{"compound": "tetragonal Ta2Bi2SrO9", "method": "AM05", "calculated E_gap [eV]": 2.03, "observed": "Ta2Bi2SrO9 (Cmc21): band gap 3.94 eV (photoconductivity)"}
{"compound": "SrGeS2", "space_group": "Pmc21", "method": "r²SCAN+rVV10", "remark": "doubtful: it includes the strain energy of another functional's geometry", "heat of formation [eV/atom]": -1.43}